- Hf6Zn4InPb (I4/mmm): r²SCAN volume per atom 19 A^3/atom